Simulation summary

formula  case  theory  remark  result
aqueous conversion of [Cu(NH3)4(H2O)2]²⁺ (octahedral, doublet) to [Cu(NH3)4(H2O)]²⁺ (square pyramidal, doublet)  balanced by liquid water  r2SCAN-D4/SMD//B3LYP-D4 with no outer waters  not checked against measurements  standard-state Gibbs free energy change (25 °C) -6.9 kJ/mol
Σ5 (310)[001] symmetric tilt GB in CsCl-type NiAl with Ti on Al sites  1.29 solute atoms per nm²  PBEsol + Landauer transport  the same calculation in r2SCAN missed its lab check on pure metals' clean boundaries; may not be converged  segregation-induced change in GB specific resistance 0.167 fΩ m²; ASR (area-specific resistance) 0.723 fΩ m²; mean electron reflectivity 42.1 %; area-normalised Landauer conductance, G/A 0.5826 ×10¹⁵ S/m²